- Heusler TiCu2Al, Re substitutional on Cu, 1 in 16: r2SCAN lattice parameter a 5.998 angstrom, mean dopant-site bond length (CN = 8) 2.619 angstrom, relative change in volume per atom 0.879 %